Simulation summary

## niobium mononitride, (10-10)-oriented film, around 8 angstroms thick, outermost niobium swapped out for tantalum
DFT (PBE) results
average distance from each atom to its closest neighbor: 2.148 Å
height difference Δz between the highest and lowest atoms: 6.443 Å
minimum distance d_min from a substitution site to any atom in the rest of the slab: 2.113 Å

## rock-salt tantalum monocarbide (Fm-3m, cubic), (110) slab, d_slab = 9.4 Å
DFT (PBEsol) results
average distance from each atom to its closest neighbor: 2.160 Å
slab thickness between the outermost nuclei: 7.901 Å
minimum interatomic distance: 2.091 Å

## ordered Hf0.5Zr0.5SSe (P2/m, monoclinic), two-dimensional structure, 2L
PBE+D3(BJ) results
average distance from each atom to its closest neighbor: 2.584 Å
height difference Δz between the highest and lowest atoms: 9.222 Å
mean interlayer d-spacing: 5.963 Å

## Pb3Sn2S5 (C2/m, monoclinic), (010) slab, d_slab = 11.7 Å
r2SCAN meta-GGA results
average distance from each atom to its closest neighbor: 2.627 Å
slab thickness between the outermost nuclei: 9.145 Å
minimum interatomic distance: 2.541 Å

## In4GaSb5 (Imm2), (100) surface, 4.6 Å film
DFT (PBEsol) results
average distance from each atom to its closest neighbor: 2.714 Å
slab thickness between the outermost nuclei: 3.047 Å
minimum interatomic distance: 2.605 Å

## Mg2AgCuAs2 (P-4m2, tetragonal), (001) slab, d_slab = 13.3 Å
DFT (PBE) results
average distance from each atom to its closest neighbor: 2.726 Å
slab thickness between the outermost nuclei: 10.64 Å
minimum interatomic distance: 2.655 Å

## VGe2Sb (R3m, rhombohedral), (11-20) slab, d_slab = 5.4 Å
DFT (PBEsol) results
average distance from each atom to its closest neighbor: 2.510 Å
slab thickness between the outermost nuclei: 4.426 Å

## ordered Mg0.5Zn0.5S0.25Te0.75 (Cm, monoclinic), (010) slab, d_slab = 6.4 Å
DFT (PBEsol) results
average distance from each atom to its closest neighbor: 2.480 Å
slab thickness between the outermost nuclei: 4.873 Å
minimum interatomic distance: 2.317 Å

## In (I4/mmm), (001) surface, 4.6 Å film
DFT (PBE) results
average distance from each atom to its closest neighbor: 3.283 Å
slab thickness between the outermost nuclei: 2.196 Å
minimum interatomic distance: 3.283 Å

## alpha-PbO2-type germanium oxide, (100) slab, d_slab = 4.4 Å
DFT (PBE) results
average distance from each atom to its closest neighbor: 1.774 Å
slab thickness between the outermost nuclei: 4.157 Å
minimum interatomic distance: 1.752 Å

## zinc-blende cadmium selenide, (110) slab, d_slab = 17.2 Å
DFT (PBEsol) results
average distance from each atom to its closest neighbor: 2.609 Å
slab thickness between the outermost nuclei: 15.49 Å
minimum interatomic distance: 2.578 Å

## Li2CdSnGe2 (R3m, rhombohedral), (11-20) slab, d_slab = 6.7 Å
DFT (PBEsol) results
average distance from each atom to its closest neighbor: 2.690 Å
slab thickness between the outermost nuclei: 4.990 Å
minimum interatomic distance: 2.615 Å